DFT results

When a Ti atom (in Cl2Ti; bonded to 2 Cl, and to 4 W of the surface) of reacted TiCl4 (split into Cl2Ti (on W) and 2 × Cl (on W)) on clean W(110) surface (adsorbed at an areal density of 0.88/nm²) is calculated with PBEsol ΔSCF on r2SCAN+rVV10 geometries (remark: its lab check passed, but had no case like this; its calibration, in a metal, may not carry over; other products may be lower; less sure for a transition metal in a compound), the Ti 2p3/2 binding energy (referenced to the Fermi level, calibrated to one measured line) is 454.12 eV.
When Mo substituting for Si at the coincidence interface of tetragonal MoSi2(110) with two sheets of graphene (1 antisite per 0.71 nm² of interface, 4:13 coincidence of surface cells, twist angle 13.9°, in-plane strains of 2.1% and 1.8% in graphene) is calculated with RPBE+D4 (remark: the same calculation in r2SCAN missed its lab check; an idealized interface, with no sites tried inside the graphene), the negative of the Rice–Wang embrittling potency for an antisite atom on the MoSi2 fracture surface is 0.20 eV.